At the r²SCAN level, the YAg/GaN(0001) metal-semiconductor junction shows a γ_int of 0.07 J/m².